DFT results

Task: estimate the r2SCAN+rVV10 shifted to the HSE06 gap result for GaAuTe [No. 14].
Answer: long-wavelength refractive index 4.26, electronic dielectric constant 18.1, n at 589 nm 5.20, long-wavelength Δn 1.527, optical anisotropy Δn (589 nm) 1.932 and photon energy at which the direct absorption coefficient reaches 1 μm⁻¹ 0.88 eV

Q: What does r2SCAN+rVV10 shifted to the HSE06 gap give for ScAuBaSe3 [No. 11]?
A: The long-wavelength refractive index is 2.86, the electronic dielectric constant is 8.17, the n at 589 nm is 3.18, the long-wavelength Δn is 0.121, the optical anisotropy Δn (589 nm) is 0.162 and the photon energy at which the direct absorption coefficient reaches 1 μm⁻¹ is 0.93 eV.

Q: What does r2SCAN+rVV10 shifted to the HSE06 gap give for PtCaCl6 [No. 15]?
A: The long-wavelength refractive index is 2.08, the electronic dielectric constant is 4.32, the n at 589 nm is 2.18, the long-wavelength Δn is 0.064, the optical anisotropy Δn (589 nm) is 0.085 and the Abbe's number is 13.

Q: What does r2SCAN shifted to the HSE06 gap give for BiLa2AsO6 [No. 36]?
A: The long-wavelength refractive index is 2.08, the electronic dielectric constant is 4.31, the n at 589 nm is 2.13, the long-wavelength Δn is 0.047, the optical anisotropy Δn (589 nm) is 0.051 and the Abbe's number is 25.

Q: What does r2SCAN+rVV10 shifted to the HSE06 gap give for potassium tetrachloroplumbate(II) (K2PbCl4) [No. 55]?
A: The long-wavelength refractive index is 1.76, the electronic dielectric constant is 3.11, the n at 589 nm is 1.80, the long-wavelength Δn is 0.030, the optical anisotropy Δn (589 nm) is 0.034 and the Abbe's number is 27.

Task: estimate the r2SCAN shifted to the HSE06 gap + SOC result for Cd2PbK2Te4 [No. 12].
Answer: long-wavelength refractive index 2.78, electronic dielectric constant 7.75, n at 589 nm 3.40, long-wavelength Δn 0.076, optical anisotropy Δn (589 nm) 0.232 and photon energy at which the direct absorption coefficient reaches 1 μm⁻¹ 1.83 eV

Task: estimate the r2SCAN+U shifted to the HSE06 gap result for SmMn2O5 [Pbam].
Answer: long-wavelength refractive index 2.26, electronic dielectric constant 5.09, n at 589 nm 2.35, long-wavelength Δn 0.163, optical anisotropy Δn (589 nm) 0.179 and Abbe's number 16

Q: What does r2SCAN shifted to the HSE06 gap give for RbCd(CO3)F [P-6c2]?
A: The long-wavelength refractive index is 1.59, the electronic dielectric constant is 2.54, the n at 589 nm is 1.61, the long-wavelength Δn is 0.109, the optical anisotropy Δn (589 nm) is 0.116 and the Abbe's number is 58.

Q: What does r2SCAN shifted to the HSE06 gap give for YTb2K3O6 [No. 12]?
A: The long-wavelength refractive index is 1.81, the electronic dielectric constant is 3.26, the n at 589 nm is 1.83, the long-wavelength Δn is 0.073, the optical anisotropy Δn (589 nm) is 0.078 and the Abbe's number is 42.

Q: What does r2SCAN+U shifted to the HSE06 gap give for cesium iron pyrophosphate (CsFeP2O7) [No. 14]?
A: The long-wavelength refractive index is 1.70, the electronic dielectric constant is 2.90, the n at 589 nm is 1.74, the long-wavelength Δn is 0.028, the optical anisotropy Δn (589 nm) is 0.033 and the Abbe's number is 28.

Q: What does r2SCAN+U+rVV10 shifted to the HSE06 gap give for MoHgCsCl6 [No. 149]?
A: The long-wavelength refractive index is 1.83, the electronic dielectric constant is 3.34, the n at 589 nm is 1.89, the long-wavelength Δn is 0.048, the optical anisotropy Δn (589 nm) is 0.073 and the Abbe's number is 15.

Q: What does r2SCAN+rVV10 shifted to the HSE06 gap give for AlBS3 [No. 36]?
A: The long-wavelength refractive index is 2.39, the electronic dielectric constant is 5.73, the n at 589 nm is 2.48, the long-wavelength Δn is 0.125, the optical anisotropy Δn (589 nm) is 0.140 and the Abbe's number is 24.

Task: estimate the r2SCAN+rVV10 shifted to the HSE06 gap result for C38H30CuN4O4 [P-1].
Answer: long-wavelength refractive index 1.91, electronic dielectric constant 3.66, n at 589 nm 2.01, long-wavelength Δn 0.464, optical anisotropy Δn (589 nm) 0.571 and Abbe's number 11

Q: What does r2SCAN+rVV10 shifted to the HSE06 gap give for SrTeS2 [No. 15]?
A: The long-wavelength refractive index is 2.72, the electronic dielectric constant is 7.40, the n at 589 nm is 2.96, the long-wavelength Δn is 0.931, the optical anisotropy Δn (589 nm) is 1.202 and the photon energy at which the direct absorption coefficient reaches 1 μm⁻¹ is 1.61 eV.

Q: What does r2SCAN shifted to the HSE06 gap give for BaMgSn [P63/mmc]?
A: The long-wavelength refractive index is 4.29, the electronic dielectric constant is 18.4, the n at 589 nm is 2.74, the long-wavelength Δn is 0.184, the optical anisotropy Δn (589 nm) is 0.948 and the photon energy at which the direct absorption coefficient reaches 1 μm⁻¹ is 0.57 eV.

Experimentally, BaSnO3 (Pm-3m) has a refractive index of 2.07 (single crystal, at 800 nm, melt-grown, ellipsometry) and an electronic permittivity of 3.3 (single crystal, 298 K, flux-grown).
Task: estimate the r2SCAN shifted to the HSE06 gap result for barium stannate (BaSnO3) [No. 62].
Answer: long-wavelength refractive index 1.82, electronic dielectric constant 3.32, n at 589 nm 1.86, long-wavelength Δn 0.044, optical anisotropy Δn (589 nm) 0.046 and Abbe's number 31

Task: estimate the r2SCAN+U shifted to the HSE06 gap result for Fe2(SeO3)3 [P63/m].
Answer: long-wavelength refractive index 1.96, electronic dielectric constant 3.86, n at 589 nm 2.03, long-wavelength Δn 0.111, optical anisotropy Δn (589 nm) 0.124 and Abbe's number 18

As measured, S (orthorhombic, Fddd) has a refractive index of 2.04 (at 589 nm, single value). As measured, S (α, orthorhombic, Fddd) has a size of the birefringence of 0.287 (single crystal, at 589 nm).
Task: estimate the r2SCAN+rVV10 shifted to the HSE06 gap result for sulfur (S) [No. 20].
Answer: long-wavelength refractive index 2.39, electronic dielectric constant 5.70, n at 589 nm 2.58, long-wavelength Δn 0.494, optical anisotropy Δn (589 nm) 0.687 and Abbe's number 7.2

Task: estimate the r2SCAN shifted to the HSE06 gap result for CsCm(SeO4)2 [P-3].
Answer: long-wavelength refractive index 1.63, electronic dielectric constant 2.67, n at 589 nm 1.65, long-wavelength Δn 0.023, optical anisotropy Δn (589 nm) 0.023 and Abbe's number 53

Task: estimate the r2SCAN+U shifted to the HSE06 gap result for LiCoRuF6 [P-31c].
Answer: long-wavelength refractive index 1.65, electronic dielectric constant 2.73, n at 589 nm 1.68, long-wavelength Δn 0.020, optical anisotropy Δn (589 nm) 0.020 and photon energy at which the direct absorption coefficient reaches 1 μm⁻¹ 2.82 eV

Q: What does r2SCAN shifted to the HSE06 gap + SOC give for Cs2OHAt [No. 11]?
A: The long-wavelength refractive index is 1.77, the electronic dielectric constant is 3.12, the n at 589 nm is 1.82, the long-wavelength Δn is 0.017, the optical anisotropy Δn (589 nm) is 0.015 and the Abbe's number is 19.

Task: estimate the r2SCAN+rVV10 shifted to the HSE06 gap result for Ag2CuRhCl6 [P1].
Answer: long-wavelength refractive index 2.29, electronic dielectric constant 5.25, n at 589 nm 2.57, long-wavelength Δn 0.123, optical anisotropy Δn (589 nm) 0.259 and photon energy at which the direct absorption coefficient reaches 1 μm⁻¹ 2.45 eV

Q: What does r2SCAN+rVV10 shifted to the HSE06 gap give for C10H16N6NiO6 [No. 14]?
A: The long-wavelength refractive index is 1.69, the electronic dielectric constant is 2.87, the n at 589 nm is 1.73, the long-wavelength Δn is 0.342, the optical anisotropy Δn (589 nm) is 0.380 and the Abbe's number is 24.

Measurements on BaMnF4 (Cmc21) find a refractive index of 1.48 (at 589 nm, least principal value).
Task: estimate the r2SCAN+U shifted to the HSE06 gap result for barium manganese fluoride (BaMnF4) [No. 140].
Answer: long-wavelength refractive index 1.50, electronic dielectric constant 2.26, n at 589 nm 1.51, long-wavelength Δn 0.004, optical anisotropy Δn (589 nm) 0.004 and Abbe's number 76

Q: What does r2SCAN+rVV10 shifted to the HSE06 gap give for C6H6Br2 [No. 154]?
A: The long-wavelength refractive index is 1.98, the electronic dielectric constant is 3.91, the n at 589 nm is 2.14, the long-wavelength Δn is 0.524, the optical anisotropy Δn (589 nm) is 0.814 and the photon energy at which the direct absorption coefficient reaches 1 μm⁻¹ is 3.02 eV.

Q: What does r2SCAN shifted to the HSE06 gap give for Sr2OsH6 [Fm-3m]?
A: The long-wavelength refractive index is 2.03, the electronic dielectric constant is 4.11, the n at 589 nm is 2.08, the Abbe's number is 28, the photon energy at which the direct absorption coefficient reaches 1 μm⁻¹ is 4.21 eV and the calculated absorption edge offset above E_g is 0.53 eV.

Task: estimate the r2SCAN+U+rVV10 shifted to the HSE06 gap result for In3MnNa3Br8 [No. 166].
Answer: long-wavelength refractive index 1.99, electronic dielectric constant 3.97, n at 589 nm 2.08, long-wavelength Δn 0.094, optical anisotropy Δn (589 nm) 0.103 and Abbe's number 14

Q: What does r2SCAN shifted to the HSE06 gap give for SnHf2F11 [No. 72]?
A: The long-wavelength refractive index is 1.77, the electronic dielectric constant is 3.12, the n at 589 nm is 1.21, the long-wavelength Δn is 0.085, the optical anisotropy Δn (589 nm) is 0.233 and the photon energy at which the direct absorption coefficient reaches 1 μm⁻¹ is 1.63 eV.

Q: What does r2SCAN shifted to the HSE06 gap give for UPr3O6Cl3 [No. 176]?
A: The long-wavelength refractive index is 2.10, the electronic dielectric constant is 4.40, the n at 589 nm is 2.16, the long-wavelength Δn is 0.039, the optical anisotropy Δn (589 nm) is 0.045 and the Abbe's number is 24.

Q: What does r2SCAN shifted to the HSE06 gap give for Sn2S3O12 [No. 2]?
A: The long-wavelength refractive index is 1.72, the electronic dielectric constant is 2.97, the n at 589 nm is 1.75, the long-wavelength Δn is 0.031, the optical anisotropy Δn (589 nm) is 0.035 and the Abbe's number is 41.

Q: What does r2SCAN shifted to the HSE06 gap give for double perovskite BiYBa2O6 [No. 225]?
A: The long-wavelength refractive index is 2.01, the electronic dielectric constant is 4.03, the n at 589 nm is 2.06, the Abbe's number is 29, the photon energy at which the direct absorption coefficient reaches 1 μm⁻¹ is 4.39 eV and the calculated absorption edge offset above E_g is 0.53 eV.

Task: estimate the r2SCAN shifted to the HSE06 gap result for BeRbCsF4 [No. 11].
Answer: long-wavelength refractive index 1.43, electronic dielectric constant 2.03, n at 589 nm 1.43, long-wavelength Δn 0.006, optical anisotropy Δn (589 nm) 0.006 and Abbe's number 100